DFT results

[anisotropic Eliashberg theory in r²SCAN] Ti4SiN3 (P-3m1): superconducting transition temperature from anisotropic Eliashberg theory with the r2SCAN functional = 4.2 K
[anisotropic Eliashberg theory in r²SCAN] Zr2O (P-3m1): superconducting transition temperature from anisotropic Eliashberg theory with the r2SCAN functional = 0.2 K
[anisotropic Eliashberg theory in r²SCAN] Zr8ON7 (Fm-3m): superconducting transition temperature from anisotropic Eliashberg theory with the r2SCAN functional = 12.8 K
[anisotropic Eliashberg theory in r²SCAN] Pd4BiTe7 (R3): superconducting transition temperature from anisotropic Eliashberg theory with the r2SCAN functional = 4.6 K
[anisotropic Eliashberg theory in r²SCAN] Be3Pd2Zr (P6/mmm): superconducting transition temperature from anisotropic Eliashberg theory with the r2SCAN functional = 22.7 K
[anisotropic Eliashberg theory in r²SCAN] Mg12La (I4/mmm): superconducting transition temperature from anisotropic Eliashberg theory with the r2SCAN functional = 0.0 K
[anisotropic Eliashberg theory in r²SCAN] Pd20Pm3P6 (Fm-3m): superconducting transition temperature from anisotropic Eliashberg theory with the r2SCAN functional = 1.3 K
[anisotropic Eliashberg theory in r²SCAN] Cs2Fr2Se (R-3m): superconducting transition temperature from anisotropic Eliashberg theory with the r2SCAN functional = 0.0 K
[anisotropic Eliashberg theory in r²SCAN] Sc6AsSe5 (C2/m): superconducting transition temperature from anisotropic Eliashberg theory with the r2SCAN functional = 0.5 K
[anisotropic Eliashberg theory in r²SCAN] SnRhZr (F-43m): superconducting transition temperature from anisotropic Eliashberg theory with the r2SCAN functional = 10.8 K
[anisotropic Eliashberg theory in r²SCAN] VHf5C6 (C2/m): superconducting transition temperature from anisotropic Eliashberg theory with the r2SCAN functional = 5.0 K
[anisotropic Eliashberg theory in r²SCAN] triclinic Bi2Rh: superconducting transition temperature from anisotropic Eliashberg theory with the r2SCAN functional = 0.0 K [observed: Bi2Rh (phase not stated): superconducting temperature = 2.9 K]
[anisotropic Eliashberg theory in r²SCAN] Nb5Ta2Hf (R-3m): superconducting transition temperature from anisotropic Eliashberg theory with the r2SCAN functional = 12.9 K
[anisotropic Eliashberg theory in r²SCAN] TaTi4N5 (I4/m): superconducting transition temperature from anisotropic Eliashberg theory with the r2SCAN functional = 15.3 K
[anisotropic Eliashberg theory in r²SCAN] NbZr4N5 (I4/m): superconducting transition temperature from anisotropic Eliashberg theory with the r2SCAN functional = 15.0 K
[anisotropic Eliashberg theory in r²SCAN] Bi7Sm3 (Immm): superconducting transition temperature from anisotropic Eliashberg theory with the r2SCAN functional = 2.8 K
[anisotropic Eliashberg theory in r²SCAN] Ta3Zr2C4O (R-3m): superconducting transition temperature from anisotropic Eliashberg theory with the r2SCAN functional = 15.8 K
[anisotropic Eliashberg theory in r²SCAN] LiIn3Se4 (Pm-3m): superconducting transition temperature from anisotropic Eliashberg theory with the r2SCAN functional = 1.3 K
[anisotropic Eliashberg theory in r²SCAN] Zr5Si4 (P41212): superconducting transition temperature from anisotropic Eliashberg theory with the r2SCAN functional = 0.2 K
[anisotropic Eliashberg theory in r²SCAN] Mg2LaLi (F-43m): superconducting transition temperature from anisotropic Eliashberg theory with the r2SCAN functional = 0.0 K
[anisotropic Eliashberg theory in r²SCAN] TaTi2HfN4 (P-6m2): superconducting transition temperature from anisotropic Eliashberg theory with the r2SCAN functional = 6.6 K
[anisotropic Eliashberg theory in r²SCAN] Nb6C5H (C2/m): superconducting transition temperature from anisotropic Eliashberg theory with the r2SCAN functional = 10.6 K
[anisotropic Eliashberg theory in r²SCAN] ZnLaSi (P-6m2): superconducting transition temperature from anisotropic Eliashberg theory with the r2SCAN functional = 2.3 K
[anisotropic Eliashberg theory in r²SCAN] MgLiNa2B6C6 (P312): superconducting transition temperature from anisotropic Eliashberg theory with the r2SCAN functional = 49.6 K
[anisotropic Eliashberg theory in r²SCAN] Zn5Nd2Ge3 (P4mm): superconducting transition temperature from anisotropic Eliashberg theory with the r2SCAN functional = 2.5 K
[anisotropic Eliashberg theory in r²SCAN] ScHfC2 (R-3m): superconducting transition temperature from anisotropic Eliashberg theory with the r2SCAN functional = 1.5 K
[anisotropic Eliashberg theory in r²SCAN] Zr2Nb3C4O (R-3m): superconducting transition temperature from anisotropic Eliashberg theory with the r2SCAN functional = 16.6 K
[anisotropic Eliashberg theory in r²SCAN] Mo2Tc (P-3m1): superconducting transition temperature from anisotropic Eliashberg theory with the r2SCAN functional = 23.2 K
[anisotropic Eliashberg theory in r²SCAN] Al2TbGe2 (P-3m1): superconducting transition temperature from anisotropic Eliashberg theory with the r2SCAN functional = 0.0 K
[anisotropic Eliashberg theory in r²SCAN] InCu2Er2 (P4/mbm): superconducting transition temperature from anisotropic Eliashberg theory with the r2SCAN functional = 1.4 K
[anisotropic Eliashberg theory in r²SCAN] Mg3MoB8 (P6/mmm): superconducting transition temperature from anisotropic Eliashberg theory with the r2SCAN functional = 33.0 K
[anisotropic Eliashberg theory in r²SCAN] MoTaTi2C4 (P2/m): superconducting transition temperature from anisotropic Eliashberg theory with the r2SCAN functional = 10.8 K